TiVTa2O8 (space group Imm2) by WC → net magnetic moment 0.25 μB/atom
Co2ZnSn (space group Fm-3m), +0.8% biaxial strain in the (110) plane by optB88-vdW → net magnetic moment 0.10 μB/atom
MnCo2Ge (space group Fm-3m), at 7.5 GPa by HISS (remark: doubtful: the run may have ended in a false, metastable or unconverged electronic or spin state) → net magnetic moment 1.45 μB/atom; vs experiment: MnCo2Ge (Fm-3m) at ambient pressure: saturation moment per atom = 1.27 μB (low temperature compared to Tc, SQUID magnetometry)
tetragonal CuIn₂Co (space group No. 123) by DFT (r2SCAN) (remark: not the ground state) → net magnetic moment 0.25 μB/atom